Task: estimate the HSE12s result for intermetallic LaAl₄ [#71].
Answer: density of states within about 0.4 eV of the Fermi level 0.416 states/eV per atom

Q: What does HSE06 give for TaNi3 [Pm-3n]?
A: The density of states within about 0.4 eV of the Fermi level is 0.524 states/eV per atom.

Task: estimate the r²SCAN-L result for Cl₄FK₂V [#123].
Answer: density of states within about 0.4 eV of the Fermi level 0.364 states/eV per atom, spin polarisation near the Fermi level 100 % and largest spin moment on one atom 1.842 μB

Task: estimate the rev-vdW-DF2 result for the hafnium zirconium nitride HfZr₄N [#2].
Answer: density of states within about 0.4 eV of the Fermi level 0.874 states/eV per atom

Task: estimate the r2SCAN result for Sn substituting for Ge in La5Rh2Ge [Fmmm] (1 in 4).
Answer: density of states within about 0.4 eV of the Fermi level 0.867 states/eV per atom

Task: estimate the r2SCAN result for a neutral Ir-site vacancy (VIr) (6-fold site) in C14 Ir₂Mg (simulation box of 36 atoms).
Answer: density of states within about 0.4 eV of the Fermi level 0.724 states/eV per atom

Q: What does PBEsol give for a neutral Ge-site vacancy (VGe) (next to 3 Co and 7 Ni) in cobalt nickel germanide CoNiGe [#26] (simulation box of 24 atoms)?
A: The density of states within about 0.4 eV of the Fermi level is 0.991 states/eV per atom, the spin polarisation near the Fermi level is -17.63 %, the net spin moment of the cell is 3.494 μB and the largest spin moment on one atom is 1.118 μB.

Q: What does r²SCAN+D3(BJ)-ATM give for La₄PSSe₂ [#139]?
A: The density of states within about 0.4 eV of the Fermi level is 0.484 states/eV per atom and the energy of mixing from La4PSe3 and La4PS3 in the I4/mmm structure is 12.46 meV/atom.

Task: estimate the HISS result for Cr substituting for Ti in Ti2InN [P63/mmc] (1 in 16).
Answer: density of states within about 0.4 eV of the Fermi level 0.266 states/eV per atom, spin polarisation near the Fermi level 0.47 %, net spin moment of the cell 0.976 μB and largest spin moment on one atom 2.924 μB

Task: estimate the r²SCAN+D3(BJ)-ATM+SOC result for the scandium telluride Sc₂Te [#139].
Answer: density of states within about 0.4 eV of the Fermi level 0.837 states/eV per atom

Task: estimate the HSE12 result for substitutional O on the N site (ON) in NbO-type tungsten mononitride (1 of 12 replaced).
Answer: density of states within about 0.4 eV of the Fermi level 0.181 states/eV per atom

Task: estimate the r²SCAN+SOC result for the neutral In self-interstitial (Inᵢ) in intermetallic Sr₂Ag₃InGa₄ [#115] (simulation box of 30 atoms).
Answer: density of states within about 0.4 eV of the Fermi level 0.372 states/eV per atom

Task: estimate the r2SCAN result for substitutional Mn on the Co site (MnCo) (site 1 of 3) in intermetallic Ru₂RhCo₃Al₆ [#1] (1 of 9 replaced) (remark: doubtful: the cells may be in different spin or electronic states, so their differences needn't come from the stated change).
Answer: density of states within about 0.4 eV of the Fermi level 0.296 states/eV per atom

Task: estimate the rMS-RPBEl result for substitutional Ta on the Ca site (TaCa) in calcium iridium aluminum silicide CaIrAl₄Si₂ [#123] (1 of 4 replaced).
Answer: density of states within about 0.4 eV of the Fermi level 0.330 states/eV per atom

Q: What does r2SCAN give for intermetallic PdAu₁₄In [#38]?
A: The density of states within about 0.4 eV of the Fermi level is 0.272 states/eV per atom.

Q: What does HSE06 give for substitutional Hf on the La site (HfLa) (next to 6 La, 2 Mg and 6 Zn) in ordered Mg₀.₂₅Zn₀.₇₅La [#47] (1 of 16 replaced)?
A: The density of states within about 0.4 eV of the Fermi level is 0.784 states/eV per atom.